[r²SCAN on r²SCAN+rVV10 geometries] bare Rh(111), surface Rh atom (bonded to 9 Rh, and to In of the adsorbate; level with the adsorbate-free surface's top heavy atom; one of 3 alike) beside reacted InCl3 (split into ClIn (on Rh) and 2 × Cl (on Rh)), coverage 1.01 per nm² (remark: other products may be lower): Q_Bader of Rh (ground state) = -0.17 e, QTAIM charge of Rh in the presence of the core hole, including the hole's charge = -0.26 e, initial-state Rh 3d5/2 CLS range over like atoms (max − min) = 0.10 eV